Calculated properties

formula	space group	method	volume [A^3/atom]
CdHgTe₂	No. 26	r²SCAN	35.4
Ge₃N₈SiZn₄	No. 1	PBE	12.0